compound, space group, case, theory, remark, result
CaCo2O4, P2_1/m, temperature: 300, HSE, -, lattice thermal conductivity in its best direction at 300 K by the Boltzmann equation in HSE06 42.11 W/(m K); mean lattice thermal conductivity with one isotope of each element at 300 K by the Boltzmann equation in HSE06 32.32 W/(m K); share of the heat-carrying phonons' scattering that is by four-phonon collisions at 300 K by the Boltzmann equation in HSE06 3.2 %; free path beyond which half of the heat is carried at 300 K by the Boltzmann equation in HSE06 51.0 nm; lattice thermal conductivity along a at 300 K by the Boltzmann equation in HSE06 42.11 W/(m K); lattice thermal conductivity along b at 300 K by the Boltzmann equation in HSE06 37.68 W/(m K)
LaCuO3, R-3c, temperature: 300, HSE, without scattering by spins, lattice thermal conductivity in its best direction at 300 K by the Boltzmann equation in HSE06 3.15 W/(m K); mean lattice thermal conductivity with one isotope of each element at 300 K by the Boltzmann equation in HSE06 2.72 W/(m K); lattice thermal conductivity along a at 300 K by the Boltzmann equation in HSE06 2.48 W/(m K); lattice thermal conductivity along b at 300 K by the Boltzmann equation in HSE06 2.48 W/(m K); lattice thermal conductivity along c at 300 K by the Boltzmann equation in HSE06 3.15 W/(m K)
Zn2NiO4, P4_122, temperature: 300, HSE, -, lattice thermal conductivity in its best direction at 300 K by the Boltzmann equation in HSE06 15.99 W/(m K); mean lattice thermal conductivity with one isotope of each element at 300 K by the Boltzmann equation in HSE06 14.99 W/(m K); share of the heat-carrying phonons' scattering that is by four-phonon collisions at 300 K by the Boltzmann equation in HSE06 4.4 %; free path beyond which half of the heat is carried at 300 K by the Boltzmann equation in HSE06 199.8 nm; lattice thermal conductivity along a at 300 K by the Boltzmann equation in HSE06 14.06 W/(m K); lattice thermal conductivity along b at 300 K by the Boltzmann equation in HSE06 14.06 W/(m K)
Sc3TaO7, Cm, temperature: 300, HSE, -, lattice thermal conductivity in its best direction at 300 K by the Boltzmann equation in HSE06 4.80 W/(m K); mean lattice thermal conductivity with one isotope of each element at 300 K by the Boltzmann equation in HSE06 2.85 W/(m K); share of the heat-carrying phonons' scattering that is by four-phonon collisions at 300 K by the Boltzmann equation in HSE06 26.2 %; free path beyond which half of the heat is carried at 300 K by the Boltzmann equation in HSE06 10.1 nm; lattice thermal conductivity along a at 300 K by the Boltzmann equation in HSE06 1.75 W/(m K); lattice thermal conductivity along b at 300 K by the Boltzmann equation in HSE06 4.80 W/(m K)
ordered In0.5Al0.5N, P-4m2, temperature: 300, HSE, -, lattice thermal conductivity in its best direction at 300 K by the Boltzmann equation in HSE06 130.03 W/(m K); mean lattice thermal conductivity with one isotope of each element at 300 K by the Boltzmann equation in HSE06 115.63 W/(m K); share of the heat-carrying phonons' scattering that is by four-phonon collisions at 300 K by the Boltzmann equation in HSE06 4.0 %; free path beyond which half of the heat is carried at 300 K by the Boltzmann equation in HSE06 264.2 nm; lattice thermal conductivity along a at 300 K by the Boltzmann equation in HSE06 130.03 W/(m K); lattice thermal conductivity along b at 300 K by the Boltzmann equation in HSE06 130.03 W/(m K)
half-Heusler VCoGe, -, temperature: 300, HSE, -, lattice thermal conductivity in its best direction at 300 K by the Boltzmann equation in HSE06 35.09 W/(m K); mean lattice thermal conductivity with one isotope of each element at 300 K by the Boltzmann equation in HSE06 37.60 W/(m K); share of the heat-carrying phonons' scattering that is by four-phonon collisions at 300 K by the Boltzmann equation in HSE06 3.6 %; free path beyond which half of the heat is carried at 300 K by the Boltzmann equation in HSE06 58.7 nm; lattice thermal conductivity along a at 300 K by the Boltzmann equation in HSE06 35.09 W/(m K); lattice thermal conductivity along b at 300 K by the Boltzmann equation in HSE06 35.09 W/(m K)
K2NiO2, Immm, temperature: 300, HSE, -, lattice thermal conductivity in its best direction at 300 K by the Boltzmann equation in HSE06 17.20 W/(m K); mean lattice thermal conductivity with one isotope of each element at 300 K by the Boltzmann equation in HSE06 7.71 W/(m K); share of the heat-carrying phonons' scattering that is by four-phonon collisions at 300 K by the Boltzmann equation in HSE06 19.2 %; free path beyond which half of the heat is carried at 300 K by the Boltzmann equation in HSE06 7.5 nm; lattice thermal conductivity along a at 300 K by the Boltzmann equation in HSE06 1.99 W/(m K); lattice thermal conductivity along b at 300 K by the Boltzmann equation in HSE06 3.59 W/(m K)
MgMnO2, R-3m, "temperature: 300, grain: 20", HSE, without scattering by spins, lattice thermal conductivity in its best direction at 300 K by the Boltzmann equation in HSE06 12.26 W/(m K); mean lattice thermal conductivity with one isotope of each element at 300 K by the Boltzmann equation in HSE06 11.95 W/(m K); lattice thermal conductivity along a at 300 K by the Boltzmann equation in HSE06 12.26 W/(m K); lattice thermal conductivity along b at 300 K by the Boltzmann equation in HSE06 12.26 W/(m K); lattice thermal conductivity along c at 300 K by the Boltzmann equation in HSE06 10.89 W/(m K)